Simulation summary

crystal & space group & system & functional & remark & result \\
\hline
clean C54 TiSi2(001) surface & - & C atom (bonded to H, 2 C and Hf; one of 2 alike) of intact adsorbed HfCp(NMe2)3, adsorbed at a surface density of 0.64 × 10¹⁴ per cm² & RPBE ΔSCF on r²SCAN+rVV10 geometries & not checked against measurements; the thin slab distorts; the surface is metastable, as it has a lower form; partly dissociated, with a bond stretched by over 18% & core-level C 1s binding-energy shift (relative to C bonded to H, 2 C and Hf in gaseous HfCp(NMe2)3, after adding the adsorbate-free surface's work function) -1.84 eV \\
amorphous SiO2 with 4.1 Si-CH3 groups/nm² & - & C atom (in C5H2F6O2; bonded to O and 2 C, and to C of the surface) of reacted hexafluoroacetylacetone (enol) (turned into C6H5F6O2 (with CH3 from the slab, on Si)), adsorbed at a surface density of 0.69 × 10¹⁴ per cm² & HSE06 ΔSCF on r²SCAN+rVV10 geometries & not checked against measurements; one small patch, and a learned potential made the glass; other products may be lower & core-level C 1s binding-energy shift (relative to C bonded to O and 2 C in gaseous Hhfac, 1.23, 1.43 and 1.54 Å from its heavy neighbours) -1.65 eV \\
pristine RuAl(110) & - & C atom (bonded to H and 2 O, and to Ru of the surface) of intact adsorbed HCOOH, adsorbed at a surface density of 1.00 × 10¹⁴ per cm² & RPBE ΔSCF on r²SCAN+rVV10 geometries & not checked against measurements; at best metastable, as a reacted form is lower & core-level C 1s binding-energy shift (relative to C bonded to H and 2 O in gaseous HCOOH, after adding the adsorbate-free surface's work function) -4.29 eV \\
SiO2 on 4H-SiC(0001) and (000-1) (model 4) & - & C atom (bonded to 1 C at 1.53 Å and 3 Si at 1.90 to 1.93 Å; 1.2 Å from the defect's centre; 1.3 Å into the 4H-SiC from the interface at the Si face (0001) of 4H-SiC) at a regular C-C bond with added H (charge 0; spin moment 1 μB; 1.0 Å into the 4H-SiC from the interface at the Si face (0001) of 4H-SiC) in a stack & PBEsol ΔSCF on HSE06 geometries & atoms' shifts narrowly missed their lab check; one small model of the interface; the mean of any spin-split line; the passivant doesn't stay bonded at the defect; the named bond stays whole, and another breaks & core-level C 1s binding-energy shift (relative to the mean line inside the 4H-SiC without the defect) 0.79 eV \\
ruthenium (0001) bearing a complete H adlayer in the fcc positions & - & C atom (in C2H3; bonded to 2 H and C, and to Ru of the surface) of reacted C2H2 (turned into C2H3 (with H from the slab, on Ru)), adsorbed at a surface density of 0.99 × 10¹⁴ per cm² & RPBE ΔSCF on r²SCAN+rVV10 geometries & not checked against measurements; other products may be lower & core-level C 1s binding-energy shift (relative to C bonded to H and C in gaseous C2H2, after adding the adsorbate-free surface's work function) -2.79 eV \\
4H-silicon carbide & P63mc, #186 & S on the Si site, 4H polytype, charge -2, on the Si site with 4 C at 1.88 to 1.89 Å, atom: C with 3 Si at 1.78 Å, 2.7 Å from the defect & PBEsol ΔSCF on r²SCAN geometries & such values missed their lab check & core-level C 1s binding-energy shift (relative to the same site in the perfect crystal) -2.40 eV; core-level C 1s binding-energy shift (relative to the mean over C's sites in the perfect crystal) -2.42 eV \\
clean wurtzite ZnO(10-10) & - & C atom (in C9H24HfN3; bonded to 3 H and N; one of 3 alike) of the adsorbed product of the step Hf(NEtMe)4 → Hf(NEtMe)3* + NEtMe*, adsorbed at a surface density of 0.75 × 10¹⁴ per cm² & PBEsol ΔSCF on r²SCAN+rVV10 geometries & not checked against measurements; the product may have lower forms & core-level C 1s binding-energy shift (relative to C bonded to 3 H and N in gaseous Hf(NEtMe)4) -0.03 eV \\
pristine TiN(100) & - & C atom (bonded to 3 H and C) of intact adsorbed EtOH, adsorbed at a surface density of 0.86 × 10¹⁴ per cm² & r²SCAN ΔSCF on r²SCAN+rVV10 geometries & not checked against measurements; the hole is probably overscreened in this small cell & core-level C 1s binding-energy shift (relative to C bonded to 3 H and C in gaseous EtOH, after adding the adsorbate-free surface's work function) -1.54 eV; final-state (screening) part of the C 1s shift (relative to C bonded to 3 H and C in gaseous EtOH, after adding the adsorbate-free surface's work function) -2.12 eV \\
clean Mo(110) & - & C atom (in C4H9S; bonded to 2 H, C and S) of reacted BuSH (split into C4H9S (on Mo) and H (on Mo)), adsorbed at a surface density of 0.89 × 10¹⁴ per cm² & PBEsol ΔSCF on r²SCAN+rVV10 geometries & not checked against measurements; other products may be lower & core-level C 1s binding-energy shift (relative to C bonded to 2 H, C and S in gaseous BuSH, after adding the adsorbate-free surface's work function) -1.76 eV \\
C & Fd-3m & interstitial C, charge -2, atom: C with 4 C at 1.33 to 1.60 Å, part of the defect & r²SCAN ΔSCF & such values missed their lab check & core-level C 1s binding-energy shift (relative to the perfect crystal) -4.03 eV; initial-state part of the C 1s shift (relative to the perfect crystal) -3.96 eV; final-state (screening) part of the C 1s shift (relative to the perfect crystal) -0.07 eV \\
AlN(0001) with 75% NH2 and 25% NH3 on the top-layer Al sites & - & C atom (bonded to 3 H and Ga; one of 3 alike) of intact adsorbed GaMe3, adsorbed at a surface density of 1.00 × 10¹⁴ per cm² & HSE06 ΔSCF on r²SCAN+rVV10 geometries & not checked against measurements; the slab has an unscreened polarization field & core-level C 1s binding-energy shift (relative to C bonded to 3 H and Ga in gaseous GaMe3) -2.13 eV \\
clean NiSi(010) slab (Miller indices referred to the Pnma cell with b shortest) & - & C atom (in C2H6Al; bonded to 2 H and Al, and to Si of the surface) of reacted AlMe3 (split into C2H6Al (on Ni and Si) and CH3 (on Si)), adsorbed at a surface density of 0.89 × 10¹⁴ per cm² & RPBE ΔSCF on r²SCAN+rVV10 geometries & not checked against measurements; the thin slab distorts; the surface is metastable, as it has a lower form; other products may be lower & core-level C 1s binding-energy shift (relative to C bonded to 3 H and Al in gaseous AlMe3, after adding the adsorbate-free surface's work function) -2.44 eV \\